First-principles data

crystal & symmetry & case & functional & remark & result \\
\hline
pristine Ta(110) & - & C atom (bonded to H and 2 C, and to 2 Ta of the surface; one of 5 alike) of intact adsorbed aniline, 0.81 nm⁻² coverage & r2SCAN ΔSCF on r2SCAN+rVV10 geometries & its lab check passed, but had no case like this & E$_B$(C 1s) (E$_F$ = 0, calibrated to one experimental line) 285.18 eV \\
amorphous Ga-Zn oxide (Ga:Zn = 2:1) & - & Ga atom (with a share of the trapped electrons; neighbours O at 1.86, 1.87 and 2.05 Å; nearest metal Zn at 2.40 Å; 2.12 Å from the defect) at an O vacancy with one H 2.5 Å away (charge -1; as H on metal; the missing O was bonded to 2 Ga and 2 Zn; the metals nearest to the vacant site are Zn at 1.6 Å, Ga at 2.1 Å, Ga at 2.2 Å, Zn at 2.4 Å and Ga at 3.6 Å) & HSE06 ΔSCF on r2SCAN geometries & not checked against measurements; a learned potential made the glass; metals trap two of the electrons; without the cell's charged background, about 0.2 eV higher per unit of positive charge & core-electron binding energy shift ΔCEBE of Ga 2p from the Ga mean in the defect-free film -1.03 eV \\
initially bare Si(100), with buckled dimers (p(2×2)), then modified (added HBr: 5.1 per nm²) & - & recoil ejection of SiH2 from the surface, kick along the outward normal to the group SiH2 as a whole, which has 2 Si-Si bonds to the surface and whose Si lies 2.05 Å below the highest atom, 1.18 nm² cell at 0 K & r²SCAN & this method missed its lab check on differences between elements' cohesive energies & frozen-fragment dissociation energy for loss of neutral SiH$_2$ 5.16 eV \\
α-cristobalite SiO2(101) with 4.9 single silanols per nm² & - & band of the rock of CH3 bonded to Si (mixed with the antisymmetric Si-C stretch of CH3 bonded to Si; motion of the slab's own bonds; the 3rd highest in wavenumber of 3 such; 2 modes per cell) at the reacting site before the step O-SiMe3* + SiH2Cl2 → O-SiH2Cl* + SiMe3Cl (earlier: SiMe3(NMe2) binds at O-H and loses NMe2 as HNMe2), 1.6 nm² cell & PBEsol & not checked against measurements; less sure, as it couples to atoms that were held; rough, from few k-points & total in-plane IR intensity per cell (both components added) 6.3 km/mol \\
initially bare Au(100), after adsorbing 5.9 F per nm² & - & removal of one surface atom as Au(g), 1.34 nm² cell & rev-vdW-DF2//r2SCAN+rVV10 & not checked against measurements; an upper bound & removal energy at the easiest site found, with any ligands taken from the surface 3.59 eV \\
Al(iPr-amd)I2 adsorbed on Al/Cu-terminated η2-CuAl(001) (axes b < c < a) & - & iPr-amd: N,N'-diisopropylacetamidinate & rev-vdW-DF2 & some starts fell apart, so it may be short-lived & ZPE change on adsorption 0.02 eV; net Bader charge of the adsorbate -0.55 e; change in work function due to adsorption of one adsorbate per 1.48 nm² -0.67 eV; upper end of the adsorbate's harmonic vibrational spectrum 3099 1/cm \\
one N atom replacing one O atom in amorphous Ga-Zn oxide (Ga:Zn atomic ratio 5:1) & - & mean across 6 sites, defect anion's nearest neighbours 3 Ga and 1 Zn, Fermi level at E$_c$, referred to ½N$_2$ and ½O$_2$ & HSE06 & a learned potential made the glass; not checked against measurements, and a related check on crystals missed & ΔE$_f$ (charge -1) 3.13 eV \\
beta-N$_4$Si$_3$ & - & Re$_{Si}$ defect, charge 0, spin 1/2, about Cs symmetry, nucleus: Si with 4 N at 1.72 to 1.73 Å, 5.28 Å from the atom with the most spin, mean of 2 alike & PBEsol on HSE06 geometries & the isotropic part lacks core polarization & ²⁹Si a$_{iso}$ -3.65 MHz; anisotropic ²⁹Si hyperfine constant b (A∥ = a + 2b) -0.36 MHz \\
fluorinated wurtzite ZnO(10-10), with 11.9 F per nm² & - & surface Zn atom (bonded to 3 O, and to Cl of the adsorbate; 2.6 Å below the adsorbate-free surface's top heavy atom) beside reacted TiCl4 (split into Cl3Ti (on F, O and Zn) and Cl (on Zn)), coverage 0.75 per nm² & r2SCAN+rVV10 & the surface is metastable, as it has a lower form; other products may be lower & smallest bonded Zn–O distance 1.88 Å; length of the longest zinc–oxygen bond 1.97 Å; substrate–adsorbate bond distance d(Zn–Cl) 2.48 Å \\
a-Ga$_2$O$_3$ & - & O atom (bonded to 3 Ga at 1.86 to 1.96 Å), melt-quench model no. 7, without defects & r²SCAN & such values missed their lab check; a learned potential made the glass & nuclear quadrupole coupling constant C_Q of ¹⁷O 5.07 MHz; quadrupolar asymmetry parameter η$_Q$ 0.35 \\
TiSi & Pnma & free-standing 1.36 nm diameter [010] nanowire, 36 atoms per repeat, as Ti18Si18 & PBEsol on rescaled r2SCAN geometries & not checked against measurements & E − E$_{bulk}$ per atom at 0 K 0.667 eV atom⁻¹; excess energy normalized by the nominal surface area at 0 K 2.50 J m-2 \\
CH3CH(CH3)N adsorbed on Co/Si-terminated CoSi2(110) & - & - & rev-vdW-DF2 & - & net Bader charge of the adsorbate -1.43 e; change in work function due to adsorption of one adsorbate per 1.21 nm² -0.42 eV; upper end of the adsorbate's harmonic vibrational spectrum 3016 1/cm \\
amorphous oxide of In and Zn in the atomic ratio 1:5 & - & Zn atom (neighbours O at 1.94, 1.97 and 2.01 Å; H at 1.63 Å; nearest metal Zn at 2.86 Å; 1.63 Å from the defect) at an O vacancy holding two H (charge 0; as two H on metals; the missing O was bonded to 2 In and 2 Zn; nearest metals Zn at 2.1 Å, Zn at 2.1 Å, In at 2.2 Å, In at 2.8 Å and Zn at 3.2 Å) & r²SCAN & such values missed their lab check; a learned potential made the glass; the sign means little, as η is near 1 & ⁶⁷Zn quadrupole coupling C_Q (eQV_zz/h) -9.1 MHz; quadrupolar asymmetry parameter η$_Q$ 0.95 \\
AlIr & Pm$\bar{3}$m & migration of the He interstitial & PBEsol on rescaled r2SCAN geometries & not checked against measurements; the real crystal is probably full of vacancies, unlike this ideal one & migration energy for three-dimensional diffusion excluding zero-point energy 0.88 eV; activation energy for three-dimensional migration including r2SCAN zero-point energy 0.81 eV \\
gaseous Ru(cod)(CO) & - & name: carbonyl(1,5-cyclooctadiene)ruthenium & G0W0@ωB97X-D3(BJ)//ωB97X-D3(BJ) & not checked against measurements & binding energy of occupied level 7, counted from the highest, with levels of like energy grouped 11.2 eV; binding energy of occupied level 8, counted from the highest, with levels of like energy grouped 11.5 eV; binding energy of occupied level 9, counted from the highest, with levels of like energy grouped 12.3 eV; binding energy of occupied level 10, counted from the highest, with levels of like energy grouped 12.7 eV; binding energy of occupied level 11, counted from the highest, with levels of like energy grouped 13.7 eV; binding energy of occupied level 12, counted from the highest, with levels of like energy grouped 14.3 eV \\
amorphous In-Ga-Zn oxide (In:Ga:Zn = 4:1:1) & - & O atom (bonded to 2 In, 1 Ga and 1 Zn at 1.85 to 2.39 Å), defect-free, quenched sample 5 & r²SCAN & such values missed their lab check; a learned potential made the glass & nuclear quadrupole coupling constant C_Q of ¹⁷O 3.95 MHz; quadrupolar asymmetry parameter η$_Q$ 0.51 \\